Simulation summary

LAK on r²SCAN geometries predicts that an O atom (bonded to 3 In and 1 Zn; 2.83 Å from the defect) at an O vacancy (charge +2; the missing O was bonded to 2 In and 2 Zn; nearest metals In at 2.4 Å, Zn at 2.4 Å, In at 2.4 Å, Zn at 2.5 Å and Zn at 3.2 Å) in InGaZnO4 (amorphous, quench rate = 270 K/ps) (remark: such values missed their lab check; a learned potential made the glass) has a C_Q(¹⁷O) of -2.69 MHz.